Simulation summary

Si$_2$N$_2$O [Cmc2$_1$, no. 36], $\mathrm{Bi_{Si}}$, -2 charge state, S = 1/2, symmetry close to C1
functional: DD-PBE0 on HSE06 geometries
remark: this charge is never the stable one
net spin on all the Bi atoms: 0.55 electrons
net spin on all the N atoms: 0.31 electrons
net spin on all the O atoms: 0.10 electrons
net spin on all the Si atoms: 0.04 electrons